Calculated properties

When AuRbSeS₂ [C2/c] is calculated with r2SCAN+rVV10, the 4p orbital population per Rb atom (occupied states) is 6.0, the DOS-weighted average of E − E_VBM over occupied Rb 4p states is -10.54 eV, the 5d orbital population per Au atom (occupied states) is 9.6, the DOS-weighted average of E − E_VBM over occupied Au 5d states is -3.15 eV, the 4p orbital population per Se atom (occupied states) is 4.1 and the DOS-weighted average of E − E_VBM over occupied Se 4p states is -3.08 eV.
We ran r²SCAN on Li₆Si₂O₇ (lithium pyrosilicate) [P4̄2₁m] and found that its 3p orbital population per Si atom (occupied states) is 0.9, its DOS-weighted average of E − E_VBM over occupied Si 3p states is -3.64 eV, its 2p orbital population per O atom (occupied states) is 5.3 and its DOS-weighted average of E − E_VBM over occupied O 2p states is -2.05 eV.
When Zn₈Zr₃Sc [R3m] is calculated with r²SCAN, the 3d orbital population per Sc atom (occupied states) is 2.2, the occupied Sc 3d band centre relative to E_F is -1.24 eV, the 4d orbital population per Zr atom (occupied states) is 3.6, the occupied Zr 4d band centre relative to E_F is -1.53 eV, the 3d orbital population per Zn atom (occupied states) is 9.9 and the occupied Zn 3d band centre relative to E_F is -7.36 eV.
When GaV₃Ta₂ [R3̄m] is calculated with r²SCAN, the 4p orbital population per Ga atom (occupied states) is 2.6 and the occupied Ga 4p band centre relative to E_F is -3.12 eV.
We ran r²SCAN on Ga₂Zn₆Ag₃ [C2/m] and found that its 4p orbital population per Ga atom (occupied states) is 2.6 and its occupied Ga 4p band centre relative to E_F is -3.90 eV.
When Sn₃GaIr₄La₂ [P4̄m2] is calculated with r²SCAN, the 5d orbital population per La atom (occupied states) is 2.0, the occupied La 5d band centre relative to E_F is -2.60 eV, the 4f orbital population per La atom (occupied states) is 0.2, the occupied La 4f band centre relative to E_F is -1.74 eV, the 5d orbital population per Ir atom (occupied states) is 8.2 and the occupied Ir 5d band centre relative to E_F is -2.57 eV.
We ran r2SCAN+U on NiFe₂V₃P₆O₂₄ [P1] and found that its 3d orbital population per Ni atom (occupied states) is 8.2, its DOS-weighted average of E − E_VBM over occupied Ni 3d states is -2.62 eV, its 3d orbital population per Fe atom (occupied states) is 6.1, its DOS-weighted average of E − E_VBM over occupied Fe 3d states is -3.55 eV, its 3d orbital population per V atom (occupied states) is 2.9 and its DOS-weighted average of E − E_VBM over occupied V 3d states is -4.21 eV.
We ran r2SCAN+U on NaBiMnF6 [P-31c] and found that its 2p orbital population per F atom (occupied states) is 5.7 and its DOS-weighted average of E − E_VBM over occupied F 2p states is -4.15 eV.